Simulation summary

Calculations on SrGa2B2O7 in R32 with WC (remark: doubtful: it includes the strain energy of another functional's geometry) yield a formation energy per atom of -2.31 eV/atom.
With SevenNet-0 (machine-learned potential), we obtain for Sr2ZnCdC4N8 in Amm2 a formation energy per atom of -0.49 eV/atom.
Calculations on BaPdInZn2 in I4mm with r2SCAN yield a formation energy per atom of -0.41 eV/atom.
With r2SCAN, we obtain for OsCuAl in P4/nmm, No. 129 a formation energy per atom of -0.22 eV/atom.
With PBEsol, we obtain for Ti2WAl9 in Fmmm a formation energy per atom of -0.34 eV/atom.
Calculations on LiTl2AlCl6 in Fm-3m, No. 225 with LDA yield a formation energy per atom of -1.55 eV/atom.
Calculations on Sr2BaPbS4 in P2/m, No. 10 with LDA yield a formation energy per atom of -2.00 eV/atom.
With PET-OMat-S (machine-learned potential), we obtain for In4As3P in Cm, No. 8 a formation energy per atom of -0.23 eV/atom.